Computed values

B$_4$PAs$_2$Sb (Cm), (010)-oriented surface, 3.4 Å slab
functional: PBEsol+D3(BJ)
EA: 4.26 eV

Ca-Pd-Au compound Ca$_6$PdAu$_5$ (Cmmm), (010)-oriented surface, 22.6 Å slab
functional: DFT-HSE06
density of states within about 0.2 eV of the Fermi energy: 0.549 states/eV per atom

Mo$_2$Se$_3$Te (P3m1), neutral Se vacancy defect (site 1 of 3), 24-atom supercell, referenced to the pure elements
functional: LAK
remark: doubtful: it includes the strain energy of another functional's geometry
formation enthalpy: 2.73 eV

La2Rh3ZnSi4 (P-4m2), neutral Zn vacancy, 40-atom cell
functional: MS-B86bl
density of states within about 0.4 eV of the Fermi energy: 0.624 states/eV per atom

Ru-Al compound RuAl$_2$ (I4/mmm), Cd atom occupying a Ru lattice site, 1-in-16 replacement
functional: r2SCAN+rVV10
ΔE$_{sub}$: 3.48 eV

Na$_{10}$Pd$_5$S$_9$O (P1), pair in the far arrangement
functional: DFT-HSE06
shortest O–O distance: 4.621 Å

Hf-Mo-Pd compound Hf$_4$MoPd (P4/mmm), Ta atom occupying a Hf lattice site (next to 9 Hf, 1 Mo and 4 Pd), 1-in-16 replacement
functional: DFT-r2SCAN
density of states within about 0.4 eV of the Fermi energy: 1.086 states/eV per atom

NaLiH2S2 (C2), As substituting for S, 1 in 8
functional: DFT-PBEsol
cell spin magnetic moment: 1 Bohr magnetons

barium copper manganese selenide (BaCuMnSe$_3$) (Cmcm)
functional: DFT-r2SCAN
ΔH$_f$: -1.16 eV atom⁻¹

Gd-Au-Bi compound Gd$_3$Au$_3$Bi$_4$ (I-43d), Sb atom occupying a Bi lattice site, 1-in-16 replacement
functional: DFT-r2SCAN
cell spin magnetic moment: 84 Bohr magnetons
max. atomic spin moment m$_s$: 7.076 Bohr magnetons

Hf-Fe-Rh compound Hf$_3$FeRh$_2$ (P4/mmm), (110)-oriented surface, 8.8 Å slab
functional: DFT-PBEsol
work function Φ: 4.17 eV

Sc-Pd-Sn compound ScPd$_6$Sn$_2$ (P-62m)
functional: SCAN+rVV10
theoretical bandgap energy: 0.00 eV

calcium tin telluride (CaSn$_2$Te$_3$) (P-3m1), (10-10)-oriented surface, 7.7 Å slab
functional: TASK
EA: 3.67 eV

manganese telluride (MnTe$_2$) (Pa-3), (001)-oriented surface, 12.6 Å slab
functional: DFT-PBEsol
work function Φ: 4.49 eV

MnCu3Te4 (P-43m)
functional: DFT (LDA)
density of states within about 0.4 eV of the Fermi energy: 0.565 states/eV per atom
spin polarization near the Fermi level: 31.42 %
max. atomic spin moment m$_s$: 2.715 Bohr magnetons

La8P3NS3 (R-3m)
functional: r2SCAN+SOC
density of states within about 0.4 eV of the Fermi energy: 0.601 states/eV per atom